Computed values

Task: estimate the HSE06 result for AuNiPd$_2$(11$\bar{2}$0) surface [R$\bar{3}$m] (film thickness 4.1 Å) (remark: doubtful: it includes the strain energy of another functional's geometry).
Answer: E$_{surf}$ 1.5 J/m²

Q: What does HSE03 give for CuRhTi(110) surface [I4mm] (film thickness 8.9 Å) (remark: doubtful: it includes the strain energy of another functional's geometry)?
A: The E$_{surf}$ is 2.0 J/m².

Task: estimate the LDA result for Al$_2$Sr(11$\bar{2}$0) surface [P6/mmm] (film thickness 13.9 Å) (remark: doubtful: it includes the strain energy of another functional's geometry).
Answer: E$_{surf}$ 1.2 J/m²

Q: What does MACE-MPA-0 (machine-learned potential) give for the (100) surface of TaNi4Ga [C2/m] (4.2 Å film)?
A: The E$_{surf}$ is 1.7 J/m².